First-principles data

| Crystal | Symmetry | Case | Theory | Remark | Conduction band minimum below the vacuum level [eV] | experiment |
|---|---|---|---|---|---|---|
| hafnium zirconate (HfZrO4) | Cmmm | (0 1 0) surface plane, 13.8 Å thick film | HSE06@PBE | - | 3.2 | - |
| Cu2GeSe3 | Cc | (010) surface, 17.6 Å film | DFT-PBEsol | - | 4.7 | - |
| W2S3Se | Cm | 2D form, 3 layers thick | DFT-PBEsol | doubtful | 3.7 | - |
| boron nitride (BN) | P-6m2 | 2D form, 4 layers thick | HSE06@PBE | doubtful | 1.0 | BN (cubic, F-43m): electron affinity -0.3 eV |
| SnGe | F-43m | (110) surface, 4.4 Å film, hydrogen-capped | DFT-PBE | - | 3.5 | - |
| Mg4CdSe5 | R3m | (11-20) surface plane, 6.4 Å thick film | DFT-PBE | - | 3.6 | - |
| diamond cubic elemental silicon | Fd-3m | (0 0 1) surface plane, H-passivated thin film, t = 13.7 Å | optB88-vdW | - | 3.8 | - |
| Al5P3Sb2 | R3m | (11-20) surface plane, 6.1 Å thick film | DFT-PBE | - | 5.0 | - |
| wurtzite AlAs | P63mc | (11-20) surface, 10.0 Å film | DFT-PBEsol | - | 4.0 | AlAs (F-43m): electron affinity 3.5 eV (approximate value) |
| CsCNO | Pnma | (1 0 0) surface plane, 11.7 Å thick film | HSE06@PBE | - | 1.1 | - |
| Ga5As3Sb2 | Cm | (0 1 0) surface plane, 8.4 Å thick film | PBE+D3(BJ) | - | 3.7 | - |
| indium(II) telluride (InTe) | P6_3/mmc | 2D form, 3 layers thick | PBE+D3(BJ) | - | 4.2 | - |
| SnSiO4 | Pmn2_1 | (1 0 0) surface plane, 7.4 Å thick film | DFT-PBE | - | 6.0 | - |
| InAlN2 | Pna2_1 | (1 0 0) surface plane, 11.4 Å thick film | DFT (LDA) | - | 4.5 | - |
| AlYO3 | P3m1 | (11-20) surface, 8.3 Å film | HSE06@PBE | - | 1.6 | - |
| Ga3PAs2 | Imm2 | (0 1 0) surface plane, 12.0 Å thick film | DFT-HSE06 | - | 3.7 | - |